Computed values

Compound	Space group	Case	Method	Result
GaMgRu	Amm2, orthorhombic	-	r2SCAN meta-GGA	a-axis length 4.190 Å; unit-cell edge length b 3.223 Å; unit-cell edge length c 13.13 Å; ρ 7.311 g cm⁻³; mean NN distance 2.627 Å
Fe13Ga3	Amm2	at 10 GPa	r2SCAN meta-GGA	a-axis length 8.018 Å; unit-cell edge length b 5.626 Å; unit-cell edge length c 8.120 Å; ρ 8.479 g cm⁻³; mean NN distance 2.431 Å; shortest Fe–neighbor distance in the first coordination shell 2.417 Å
Cl4CsH2Rb	I422, tetragonal	at 0.5 GPa	HSE06 hybrid DFT	a-axis length 7.227 Å; unit-cell edge length c 8.650 Å; ρ 2.663 g cm⁻³; mean NN distance 2.035 Å; shortest Cl–neighbor distance in the first coordination shell 1.548 Å; maximum distance from Cl to its first-shell neighbors 1.548 Å
Br2I6NbTa	C2, monoclinic	-0.75% uniaxial strain along [010]	HSE06+D3	a-axis length 13.44 Å; unit-cell edge length b 7.466 Å; unit-cell edge length c 9.454 Å; ρ 5.526 g cm⁻³; mean NN distance 2.670 Å; shortest I–neighbor distance in the first coordination shell 2.680 Å